Sc$_{2}$Ni$_{3}$Si (P6$_{3}$/mmc), (10$\bar{1}$0) slab, 12.8 Å thick film | PBEsol | γ$_{surf}$ 2.1 J/m2
WAlO$_{4}$ (P2$_{1}$/c), (010) slab, 9.0 Å thick film | PBEsol | γ$_{surf}$ 1.1 J/m2
RbGeVCl6 (P312), (11-20) surface, 6.5 Å film | MACE-MPA-0+D3(BJ) (machine-learned potential) | γ$_{surf}$ 0.2 J/m2
beta-TaNO (P21/c), (100) surface, 4.9 Å film | WC (remark: doubtful: it includes the strain energy of another functional's geometry) | γ$_{surf}$ 1.3 J/m2
ordered Hf$_{0.5}$Ti$_{0.5}$Se$_{2}$ (Imma), (110) slab, 12.9 Å thick film | MACE-MPA-0 (machine-learned potential) | γ$_{surf}$ 0.3 J/m2
SrAu2In (P63/mmc), (10-10) surface, 12.4 Å film | PBEsol | γ$_{surf}$ 0.9 J/m2
ordered AlAs$_{0.5}$Sb$_{0.5}$ (R$\bar{3}$m), (010) slab, 7.6 Å thick film | optB88-vdW (remark: doubtful: it includes the strain energy of another functional's geometry) | γ$_{surf}$ 0.6 J/m2
ordered Mg$_{0.5}$Cd$_{0.5}$S (Pna2$_{1}$), (010) slab, 12.2 Å thick film | TPSS (remark: doubtful: it includes the strain energy of another functional's geometry) | γ$_{surf}$ 0.4 J/m2
TiPt$_{2}$Cu (I4/mmm), (100) slab, 3.9 Å thick film | PBEsol | γ$_{surf}$ 2.5 J/m2
Ni2SnSb (P-6m2), (11-20) surface, 9.8 Å film | OFR2 (remark: doubtful: it includes the strain energy of another functional's geometry) | γ$_{surf}$ 1.3 J/m2
Ag$_{5}$Cu$_{3}$ (C2/m), (100) slab, 9.0 Å thick film | r²SCAN | γ$_{surf}$ 1.3 J/m2
ZrNbNiSi2 (C2/m), (100) surface, 8.7 Å film | optB88-vdW (remark: doubtful: it includes the strain energy of another functional's geometry) | γ$_{surf}$ 2.7 J/m2
Mn$_{2}$CoNi (I$\bar{4}$m2), (100) slab, 3.5 Å thick film | PET-OMat-S (machine-learned potential) | γ$_{surf}$ 2.0 J/m2
Sc2ZrZn (P4/mmm), (110) surface, 4.5 Å film | r²SCAN | γ$_{surf}$ 1.3 J/m2
Hf$_{6}$Sb$_{2}$As (P$\bar{6}$2m), (10$\bar{1}$0) slab, 12.9 Å thick film | vdW-DF (remark: doubtful: it includes the strain energy of another functional's geometry) | γ$_{surf}$ 1.2 J/m2
Ir3Zn7 (C2/m), (110) surface, 14.7 Å film | PBEsol | γ$_{surf}$ 1.7 J/m2